Compound; Symmetry; System; Functional; Remark; Result
Y2Si2O7; P21/m; F on O's site, site 4f at 0.33 0.08 0.59, in the growth that favours it most; r²SCAN with HSE06 band edges; further charges may be stable; "E_f(q = +1, EF = E_VBM) -3.01 eV; E_f(q = 0, EF = E_VBM) 2.71 eV; E_f(q = -1, EF = E_VBM) 7.18 eV"
Ca4Nb2O9; P2_1/c; hole self-trapping; r2SCAN; -; "EST 1.05 eV; level energy relative to the VBM (E − E_VBM) 2.44 eV; distortion energy E_dist 1.39 eV"
(10-11) Nb3VS6 surface; P6_322; Nb termination above S, S, Nb, S and V; r2SCAN; -; work function Φ 3.86 eV
KCaF3; Pnma; S on F's site, site 8d at 0.21 0.54 0.71; HSE06; further charges may be stable; "trap level Et − Ev (0/-) 4.98 eV; trap depth Ec − Et (0/-) 3.99 eV"
hafnon (hafnium(IV) silicate); -; nearest-neighbor P_Si–Ti_Hf pair; r2SCAN; -; minimum energy found with respect to the nearest pair for charge +1 and defect–defect distance 4.65 Å 0.07 eV
(010) InTeS surface; P2_1/c; a half-occupied layer of S termination above InTe, from the bulk band edges; HSE06; -; IP 5.17 eV
(111) B2 ZrPd surface; -; Pd termination above Zr; r2SCAN; -; work function Φ 3.76 eV
(100) Li4Nd3Ge4 surface; Immm; Li4Nd3Ge4 termination above Li4Nd3Ge4; r2SCAN; -; work function Φ 3.51 eV
CaAl2Si2-type BaMg2As2; P-3m1; Cr on Mg's site; r²SCAN+rVV10 with HSE06 band edges; -; "trap level Et − Ev (2+/+) 0.19 eV; trap depth Ec − Et (2+/+) 1.48 eV; trap level Et − Ev (+/0) 0.56 eV; trap depth Ec − Et (+/0) 1.11 eV; trap level Et − Ev (0/-) 1.04 eV; trap depth Ec − Et (0/-) 0.63 eV"
Mg6MnS8; Fm-3m; (110) surface, ending in half a plane of S over half a plane of Mg, half a plane of S and Mg2MnS4, from the bulk band edges; HSE06; -; IP 6.19 eV
(10-10) Pt2Al3 surface; P-3m1; a half-occupied layer of Al termination above PtAl; r2SCAN; -; outward relaxation of surface Al atoms relative to the slab center -0.07 Å
HfGa2; I41/amd; neutral Ga vacancy, site 8e at 0 0.25 0.12, Ga-rich; r2SCAN; -; energy of formation with atoms fixed at their unrelaxed positions 1.28 eV
(001) CeCo4B4-type YRh4B4 surface; -; Y termination above Rh2B2 and, on the other side, Rh2B2 termination above Rh2B2; r2SCAN; -; "mean surface excess energy per unit area 1.75 J/m2; half the trace of the mean surface stress tensor (tensile positive) 1.2 N/m"
MgAl2O4; Cmcm; O vacancy, site 8f at 0 0.27 0.61; r²SCAN with HSE06 band edges; further charges may be stable; "trap level Et − Ev (2+/+) 3.55 eV; trap depth Ec − Et (2+/+) 3.57 eV; trap level Et − Ev (+/0) 4.06 eV; trap depth Ec − Et (+/0) 3.06 eV"
hexagonal lanthanum sesquioxide; P-3m1; nearest-neighbor Y_La–Zr_La pair; HSE06; -; "metastable trap level Et − Ev (+/0) 4.80 eV; metastable trap depth Ec − Et (+/0) 0.50 eV; metastable trap level Et − Ev (0/-) 4.72 eV; metastable trap depth Ec − Et (0/-) 0.59 eV"
KNdS2; R-3m; v_Nd; r²SCAN+rVV10 with HSE06 band edges; further charges may be stable; "zero-phonon line for electron capture in charge state -2 1.57 eV; reorganization energy for electron capture by the q = -2 defect 0.61 eV; avg. phonon energy (e⁻ capture at q = -2) 23 meV; Huang–Rhys factor S (lower bound, electron capture, q = -2) 26.8; classical electron capture barrier ΔEb (initial charge -2) 0.37 eV; peak photon energy emitted if electron capture by the -2 charge state is radiative 0.96 eV"